* MnFe2Co2 (P-1): r2SCAN (remark: doubtful: it includes the strain energy of another functional's geometry) mixing energy relative to MnFe4 and MnCo4 in the C2/m structure -117.0 meV per atom